We ran r2SCAN+rVV10 on Be in place of Zn at the 180° domain wall on (21-30) in wurtzite ZnO (an IDB* with a kink every 2½ cells, whose step moves those kinks, charge 0, one defect per 89 Å² of wall) and found that its minimum bond length at Be in the minimum-energy configuration at the domain wall is 1.68 Å, its Bader charge of Be at its most stable site at the domain wall is 1.77 e, its min. Be bond length (preferred domain) is 1.69 Å and its Bader charge of Be in its preferred domain is 1.77 e.